Within DFT-r2SCAN, PtAu2Sn4 in C2/m, no. 12 is found to have an electrons per atom (filled shells, Pt 5d) of 9.1, a band centre from the Fermi level (filled shells, Pt 5d) of -3.62 eV, an electrons per atom (filled shells, Au 5d) of 9.6, a band centre from the Fermi level (filled shells, Au 5d) of -5.42 eV, an electrons per atom (filled shells, Sn 5s) of 1.6 and a band centre from the Fermi level (filled shells, Sn 5s) of -7.24 eV. NbS2Br2 in P-1 was studied in r2SCAN+rVV10, where its electrons per atom (filled shells, Nb 4d) equals 3.9, its electrons per atom (filled shells, S 3p) equals 4.1, its band centre from the valence band top (filled shells, S 3p) equals -4.08 eV, its electrons per atom (filled shells, Br 4p) equals 5.3 and its band centre from the valence band top (filled shells, Br 4p) equals -2.86 eV. Within DFT-r2SCAN, BaAg2In2 in I4/mmm, no. 139 is found to have an electrons per atom (filled shells, In 5p) of 2.4 and a band centre from the Fermi level (filled shells, In 5p) of -2.40 eV. FrMgP in P4/nmm, no. 129 was studied in r2SCAN+rVV10, where its electrons per atom (filled shells, P 3p) equals 4.9 and its band centre from the valence band top (filled shells, P 3p) equals -1.23 eV. CsMg2In2Cl7 in R32, no. 155 was studied in r2SCAN+rVV10, where its electrons per atom (filled shells, Cs 5p) equals 6.0, its band centre from the valence band top (filled shells, Cs 5p) equals -6.98 eV, its electrons per atom (filled shells, In 5s) equals 1.9, its band centre from the valence band top (filled shells, In 5s) equals -1.92 eV, its electrons per atom (filled shells, In 5p) equals 0.9 and its electrons per atom (filled shells, Cl 3p) equals 5.7. C20H12Cl4N2O2 in P-1, no. 2 was studied in r2SCAN+rVV10, where its electrons per atom (filled shells, N 2p) equals 3.5, its band centre from the valence band top (filled shells, N 2p) equals -3.39 eV, its electrons per atom (filled shells, Cl 3p) equals 5.0 and its band centre from the valence band top (filled shells, Cl 3p) equals -3.08 eV. Ba3Sr2Pd3 in Cm, no. 8 was studied in DFT-r2SCAN, where its electrons per atom (filled shells, Ba 5p) equals 6.0, its band centre from the Fermi level (filled shells, Ba 5p) equals -14.13 eV, its electrons per atom (filled shells, Pd 4d) equals 9.7 and its band centre from the Fermi level (filled shells, Pd 4d) equals -2.73 eV. Within DFT-r2SCAN, BaBi(SeO3)2Cl in Cmc2_1, no. 36 is found to have an electrons per atom (filled shells, Ba 5p) of 6.0, a band centre from the valence band top (filled shells, Ba 5p) of -10.38 eV, an electrons per atom (filled shells, Bi 6s) of 1.9, a band centre from the valence band top (filled shells, Bi 6s) of -8.16 eV, an electrons per atom (filled shells, Bi 6p) of 1.3 and a band centre from the valence band top (filled shells, Bi 6p) of -3.67 eV. ZrPd2Pt5 in Fmmm, no. 69 was studied in DFT-r2SCAN, where its electrons per atom (filled shells, Zr 4d) equals 2.8, its band centre from the Fermi level (filled shells, Zr 4d) equals -3.52 eV, its electrons per atom (filled shells, Pd 4d) equals 9.3, its band centre from the Fermi level (filled shells, Pd 4d) equals -2.68 eV, its electrons per atom (filled shells, Pt 5d) equals 9.0 and its band centre from the Fermi level (filled shells, Pt 5d) equals -3.31 eV. Ba2GeP2 in P21/c was studied in r2SCAN+rVV10, where its electrons per atom (filled shells, Ba 5p) equals 6.0, its band centre from the valence band top (filled shells, Ba 5p) equals -13.25 eV, its electrons per atom (filled shells, Ge 4s) equals 1.4, its band centre from the valence band top (filled shells, Ge 4s) equals -8.99 eV, its electrons per atom (filled shells, Ge 4p) equals 2.9 and its electrons per atom (filled shells, P 3p) equals 4.5. Sr2MgZn2Sn2(PO4)4 in P1, no. 1 was studied in DFT-r2SCAN, where its electrons per atom (filled shells, P 3p) equals 1.0, its band centre from the valence band top (filled shells, P 3p) equals -6.87 eV, its electrons per atom (filled shells, O 2p) equals 5.1 and its band centre from the valence band top (filled shells, O 2p) equals -4.66 eV. Within r2SCAN+U, NaW7O17(PO4)2 in P1, no. 1 is found to have an electrons per atom (filled shells, W 5d) of 3.1, a band centre from the Fermi level (filled shells, W 5d) of -6.65 eV, an electrons per atom (filled shells, P 3p) of 1.0, a band centre from the Fermi level (filled shells, P 3p) of -8.17 eV, an electrons per atom (filled shells, O 2p) of 4.9 and a band centre from the Fermi level (filled shells, O 2p) of -5.60 eV.